First-principles data

crystal & symmetry & case & method & volume [Å³/atom] \\
\hline
Ni$_2$SnBi & No. 187 & at 8 GPa & r2SCAN & 17 \\